First-principles data

When the (11-20) surface of KNa11Rh6F36 (R3) is calculated with DFT-r2SCAN, the surface energy per unit area is 0.31 J m-2. When the Mg6Zn5In2Sb2O18F2(100) surface (I-4) is calculated with DFT-r2SCAN, the surface energy per unit area is 1.26 J m-2. We ran DFT-PBEsol on the (110) surface of IrPt3Si2 (P-4m2) and found that its surface energy per unit area is 2.20 J m-2. We ran DFT-r2SCAN on the (001) face of HgAlSiO4(OH) (Pnma) and found that its surface energy per unit area is 0.93 J m-2. When the (331) surface of Cu2TiAl (Fm-3m) is calculated with DFT-r2SCAN, the surface energy per unit area is 2.06 J m-2. We ran DFT-r2SCAN on the Li12Al13O26(101) surface (P1) and found that its surface energy per unit area is 1.27 J m-2. When the CaMg4Te5(10-17) surface (R-3m) is calculated with r2SCAN+rVV10, the surface energy per unit area is 0.45 J m-2. When the full-Heusler Fe2TiGe(111) surface (Fm-3m) (no spin) is calculated with DFT-r2SCAN (remark: may be polar), the surface energy per unit area is 3.20 J m-2. When the (001) surface of NbNi5Zn2Sb2 (I4/mmm) is calculated with DFT-r2SCAN, the surface energy per unit area is 0.59 J m-2. We ran r2SCAN+rVV10 on the Tl3ZnCl5(211) surface (I4/mcm) and found that its surface energy per unit area is 0.29 J m-2. When the Sc2AsP(100) surface (Fd-3m) is calculated with DFT-r2SCAN, the surface energy per unit area is 0.78 J m-2. We ran DFT-PBEsol on the LiPt4CuZnAl(112) surface (P4/mmm) and found that its surface energy per unit area is 1.62 J m-2. We ran DFT-r2SCAN on the Hf3Au4Sn4(001) surface (I-42m) (remark: may be polar) and found that its surface energy per unit area is 1.36 J m-2. When the Sc2ON(20-23) surface (P6_3/mmc) is calculated with DFT-r2SCAN, the surface energy per unit area is 1.68 J m-2. When the CsTa28Nb16Sb8(001) surface (P4/mmm) is calculated with DFT-r2SCAN, the surface energy per unit area is 0.13 J m-2. We ran r2SCAN+rVV10 on the NaNO3(110) surface (Pnma) and found that its surface energy per unit area is 0.35 J m-2.